Calculated properties

Hf2 Mg1 N3 in Pnma / r²SCAN / density 10.46 g/cm^3 / ΔE vs. competing phases 5 meV atom⁻¹ / crystal binding energy relative to isolated atoms 6.57 eV per atom / D(EF) 0.15 per eV per atom
Ge1 O6 Si2 in C2 / r²SCAN / density 3.21 g/cm^3 / ΔE vs. competing phases 29 meV atom⁻¹ / crystal binding energy relative to isolated atoms 5.95 eV per atom
Cu3 Nb1 O4 in I-42m / r²SCAN / density 5.84 g/cm^3 / ΔE vs. competing phases 206 meV atom⁻¹ / crystal binding energy relative to isolated atoms 5.03 eV per atom / D(EF) 0.04 per eV per atom
Ca2 Cu2 Sn3 in Cmcm / r2SCAN+rVV10 / density 5.88 g/cm^3 / ΔE vs. competing phases 40 meV atom⁻¹ / crystal binding energy relative to isolated atoms 3.73 eV per atom / D(EF) 0.36 per eV per atom
Al1 Ga1 O6 Te1 in P4_2nm / r2SCAN+rVV10 / density 5.96 g/cm^3 / ΔE vs. competing phases 3 meV atom⁻¹ / crystal binding energy relative to isolated atoms 5.02 eV per atom
Fe3 Mn2 O24 P6 W1 in R3 / r2SCAN+U / density 3.81 g/cm^3 / ΔE vs. competing phases 15 meV atom⁻¹
Ag1 In1 Te3 Zn1 in C222_1 / r2SCAN+rVV10 / density 5.88 g/cm^3 / ΔE vs. competing phases 10 meV atom⁻¹ / crystal binding energy relative to isolated atoms 2.89 eV per atom
Mg5 Se2 Te3 in I-4m2 / r²SCAN / density 3.59 g/cm^3 / ΔE vs. competing phases 18 meV atom⁻¹ / crystal binding energy relative to isolated atoms 3.25 eV per atom
Ge1 Li1 in I4_1/a / r2SCAN+rVV10 / density 3.91 g/cm^3 / ΔE vs. competing phases -21 meV atom⁻¹ / crystal binding energy relative to isolated atoms 3.14 eV per atom / D(EF) 0.06 per eV per atom [measured: density = 3.75 g/cm³]
B2 LaZn / r2SCAN+rVV10 / density 6.53 g/cm^3 / ΔE vs. competing phases -5 meV atom⁻¹ / crystal binding energy relative to isolated atoms 3.27 eV per atom / D(EF) 0.96 per eV per atom
hexagonal pentatitanium trisilicide / r²SCAN / density 4.38 g/cm^3 / ΔE vs. competing phases -37 meV atom⁻¹ / crystal binding energy relative to isolated atoms 5.48 eV per atom / D(EF) 0.49 per eV per atom [measured: density = 4.3 g/cm³]
dimagnesium titanate in P4_322 / r²SCAN / density 3.55 g/cm^3 / ΔE vs. competing phases 5 meV atom⁻¹ / crystal binding energy relative to isolated atoms 5.94 eV per atom [measured: density = 3.52 g/cm³ (tetragonal)]